Calculated properties

* orthorhombic BaN$_{2}$Si in Cmce: DD-RSH-CAM with spin-orbit coupling theoretical DD-RSH-CAM E$_{g}$(min. direct) − E$_{g}$(fundamental) 0.16 eV